Calculated properties

Crystal  Space group  Theory  Result
La2Pt4AgGa3  No. 115  DFT-r2SCAN  unscreened Drude plasma frequency ħω_p 3.95 eV; minimum unscreened ħω_p over polarizations 3.59 eV; energy of the lowest plasmon mode 12.47 eV; localized surface plasmon resonance quality factor −ε_1/ε_2 at 633 nm 0.34; opaque-surface solar absorptance α_sol 41 %; daylight transmission at 10 nm thickness 37 %
YMoSi  No. 62  DFT-r2SCAN  unscreened Drude plasma frequency ħω_p 2.76 eV; minimum unscreened ħω_p over polarizations 2.23 eV; energy of the lowest plasmon mode 16.96 eV; opaque-surface solar absorptance α_sol 48 %; daylight transmission at 10 nm thickness 21 %; bandwidth of hyperbolic dispersion 0.00 eV
Hf2NiRhCu2Al2  No. 115  DFT-r2SCAN  unscreened Drude plasma frequency ħω_p 3.85 eV; minimum unscreened ħω_p over polarizations 3.77 eV; energy of the lowest plasmon mode 16.21 eV; localized surface plasmon resonance quality factor −ε_1/ε_2 at 633 nm 0.02; opaque-surface solar absorptance α_sol 47 %; daylight transmission at 10 nm thickness 37 %
Mg5Ag4Al4  No. 87  DFT-r2SCAN  unscreened Drude plasma frequency ħω_p 5.79 eV; minimum unscreened ħω_p over polarizations 5.29 eV; energy of the lowest plasmon mode 11.32 eV; localized surface plasmon resonance quality factor −ε_1/ε_2 at 633 nm 0.95; opaque-surface solar absorptance α_sol 19 %; daylight transmission at 10 nm thickness 16 %
Sr2AgAu3Sn4  P-4m2  DFT-r2SCAN  unscreened Drude plasma frequency ħω_p 5.16 eV; minimum unscreened ħω_p over polarizations 4.66 eV; energy of the lowest plasmon mode 11.85 eV; localized surface plasmon resonance quality factor −ε_1/ε_2 at 633 nm 0.37; opaque-surface solar absorptance α_sol 38 %; daylight transmission at 10 nm thickness 38 %
Fe2IrZn  No. 123  DFT-r2SCAN  unscreened Drude plasma frequency ħω_p 5.51 eV; minimum unscreened ħω_p over polarizations 4.82 eV; energy of the lowest plasmon mode 16.21 eV; localized surface plasmon resonance quality factor −ε_1/ε_2 at 633 nm 0.32; opaque-surface solar absorptance α_sol 36 %; daylight transmission at 10 nm thickness 19 %
Sc6PdSb2  No. 189  DFT-r2SCAN  unscreened Drude plasma frequency ħω_p 2.23 eV; minimum unscreened ħω_p over polarizations 1.46 eV; energy of the lowest plasmon mode 14.39 eV; opaque-surface solar absorptance α_sol 51 %; daylight transmission at 10 nm thickness 40 %; bandwidth of hyperbolic dispersion 0.00 eV
Sc2ZrRu2  No. 65  DFT-r2SCAN  unscreened Drude plasma frequency ħω_p 4.06 eV; minimum unscreened ħω_p over polarizations 3.70 eV; energy of the lowest plasmon mode 11.82 eV; localized surface plasmon resonance quality factor −ε_1/ε_2 at 633 nm 0.01; opaque-surface solar absorptance α_sol 47 %; daylight transmission at 10 nm thickness 26 %